Calculated properties

antiperovskite Mn3PtN in Pm-3m by PBE → magnetic moment 0.00 μB per atom
Nb2FeSi2 in C2/m by r²SCAN → magnetic moment 0.00 μB per atom
GaBeLu in #194 by r²SCAN → magnetic moment 0.00 μB per atom
BaLiSi₂BO₇ in #5 by r²SCAN → magnetic moment 0.00 μB per atom
Ru₂AcAs₂ in #139 by r²SCAN → magnetic moment 0.00 μB per atom
PbBi4Te7 in P-3m1 by optB86b-vdW → magnetic moment 0.00 μB per atom
wolframite-type MoNiO₄ by r²SCAN → magnetic moment 0.00 μB per atom
CrCsCl₃ in #140 by r2SCAN+U → magnetic moment 0.80 μB per atom
Ga₄CdAs₄S in #160 by r²SCAN → magnetic moment 0.00 μB per atom
K₄P₂O₇ in #160 by r²SCAN → magnetic moment 0.00 μB per atom
Zr₂LaNaO₆ in #44 by r²SCAN → magnetic moment 0.00 μB per atom
H₃OMgAlF₆ in #46 by r2SCAN+rVV10 → magnetic moment 0.00 μB per atom
Bi2ThO4Cl2 in I4/mmm by r²SCAN → magnetic moment 0.00 μB per atom
Ni₃Mn₄Sb₄ in #215 by r²SCAN → magnetic moment 1.49 μB per atom
AuCsO₂ in #63 by HSE06+D3 → magnetic moment 0.00 μB per atom
RuLuCa₂O₆ in #86 by r²SCAN → magnetic moment 0.00 μB per atom
Fe₂Mn₂Ba₃O₈ in #81 by r²SCAN → magnetic moment 0.00 μB per atom
Cu₂MnMgP₂ in #31 by r²SCAN → magnetic moment 0.00 μB per atom
SnFeBa₂O₆ in #8 by r²SCAN → magnetic moment 0.00 μB per atom
AuCsCl₃ in #86 by r2SCAN+rVV10 → magnetic moment 0.00 μB per atom
PbTeO₃ in #76 by r²SCAN → magnetic moment 0.00 μB per atom
vacancy-ordered double perovskite TiCs₂Cl₆ by r²SCAN → magnetic moment 0.00 μB per atom
Be₁₁Fe₆Gd₂ in #166 by r²SCAN → magnetic moment 0.10 μB per atom
MnCoF₆ in #14 by r2SCAN+U → magnetic moment 0.75 μB per atom